{"compound": "Pt5Si3", "space_group": "Imm2", "method": "DFT-r2SCAN", "net spin moment [μ_B/atom]": 0.0}
{"compound": "La3 Sb4 Sr1 Te4", "space_group": "P4mm, tetragonal", "method": "r2SCAN+rVV10", "net spin moment [μ_B/atom]": 0.0}
{"compound": "Mn1 Sr2 Te6", "space_group": "Amm2, orthorhombic", "method": "r2SCAN+rVV10", "net spin moment [μ_B/atom]": 0.0}
{"compound": "In1 K3 Pt1", "space_group": "P-6m2, hexagonal", "method": "DFT-r2SCAN", "net spin moment [μ_B/atom]": 0.0}
{"compound": "Ru4 Si3", "space_group": "Pnma, orthorhombic", "method": "DFT-r2SCAN", "net spin moment [μ_B/atom]": 0.0}
{"compound": "Li5Be2B2", "space_group": "P-3m1", "method": "DFT-r2SCAN", "net spin moment [μ_B/atom]": 0.0}
{"compound": "α-Na2MoO4", "method": "DFT-r2SCAN", "net spin moment [μ_B/atom]": 0.0}
{"compound": "Ba1 Ge2 Ni3", "space_group": "P6_3/mmc, hexagonal", "method": "DFT-r2SCAN", "net spin moment [μ_B/atom]": 0.0}
{"compound": "Al2 Cu1 K1 Te4", "space_group": "I4_1/acd, tetragonal", "method": "DFT-r2SCAN", "net spin moment [μ_B/atom]": 0.0}
{"compound": "MgTlBi", "space_group": "P4/nmm", "method": "r2SCAN+rVV10", "net spin moment [μ_B/atom]": 0.0}
{"compound": "CuHg3GaTe5", "space_group": "C2221", "method": "r2SCAN+rVV10", "net spin moment [μ_B/atom]": 0.0}
{"compound": "Al1 Fe4 Ga1 Ta2", "space_group": "R-3m, rhombohedral", "method": "DFT-r2SCAN", "net spin moment [μ_B/atom]": 0.0}
{"compound": "Al1 Ca2 Ga1 Li2 N4", "space_group": "P2_1, monoclinic", "method": "r2SCAN+rVV10", "net spin moment [μ_B/atom]": 0.0}
{"compound": "B1 O4 Pa1", "space_group": "I4_1/amd, tetragonal", "method": "DFT-r2SCAN", "net spin moment [μ_B/atom]": 0.0}
{"compound": "Ge1 Si1 Y1", "space_group": "Cmcm, orthorhombic", "method": "rev-vdW-DF2", "net spin moment [μ_B/atom]": 0.0}
{"compound": "Mg2NiAl3", "space_group": "P63/mmc", "method": "DFT-PBEsol", "net spin moment [μ_B/atom]": 0.0}
{"compound": "La2 O3", "space_group": "R-3c, rhombohedral", "method": "DFT-HSE06", "net spin moment [μ_B/atom]": 0.0}
{"compound": "RaBa2SrCe3ThAs8", "space_group": "C2/m", "method": "r2SCAN+rVV10", "net spin moment [μ_B/atom]": 0.0}
{"compound": "S3 Sn2 Sr1", "space_group": "Imm2, orthorhombic", "method": "r2SCAN+rVV10", "net spin moment [μ_B/atom]": 0.0}
{"compound": "O3 Sr1 Te1", "space_group": "P2_1/c, monoclinic", "method": "r2SCANh", "net spin moment [μ_B/atom]": 0.0}
{"compound": "L12 Ni3Ge", "space_group": "Pm-3m", "method": "DFT-r2SCAN", "net spin moment [μ_B/atom]": 0.0}
{"compound": "N5 Zr6", "space_group": "P4/mmm, tetragonal", "method": "DFT-r2SCAN", "net spin moment [μ_B/atom]": 0.0}
{"compound": "Ge2 O5 Pt1", "space_group": "Pnma, orthorhombic", "method": "DFT-HSE06", "net spin moment [μ_B/atom]": 0.0}
{"compound": "Ba2 Ge3 Hf2 O12", "space_group": "P2_12_12_1, orthorhombic", "method": "DFT-r2SCAN", "net spin moment [μ_B/atom]": 0.0}